At the DD-PBE0 on HSE06 geometries level, a substitutional Sc impurity at the Ga site complexed with a substitutional Fe impurity at the Ga site in hexagonal GaN (charge 0, spin 5/2, about C1 symmetry, nucleus: Ga with 4 N at 1.94 to 1.95 Å, 3.16 Å from the atom with the most spin, mean of 2 alike) shows an e²qQ/h for ⁶⁹Ga of 2.73 MHz and a ∫(ρ↑ − ρ↓) dV over the atom's Voronoi cell of 0.010 electrons.